Simulation summary

1. tetragonal WZnAl2 (#119), ε_biax = +1% in the (001) plane: r2SCAN strain normal to the (001) plane -0.478 %